Simulation summary

Experiment gives Ba2ScSbO6 (tetragonal) a static permittivity of 24.3 (at 1 MHz). At the r²SCAN level, Ba2ScSbO6 (Fm-3m) shows an ε_s of 20.2.
According to r²SCAN, Sc1 Te3 Tl1 (P2_1/c) has a crystallographic density D_x of 5.98 g/cm3, an energy above the lowest-energy combination of other phases of 73 meV per atom and an atomisation energy per atom of 3.38 eV per atom.
At the r2SCAN, of the electrons alone level, gudmundite (FeSbS) shows an optical refractive index of 4.780 and a linear birefringence of 0.082.
Experimentally, LiNbO3 (R3c) has a formation enthalpy of -1365.2 kJ/mol (hexagonal, 298 K). At the r2SCAN+rVV10 level, ferroelectric lithium niobate shows an enthalpy of formation of -2.83 eV per atom.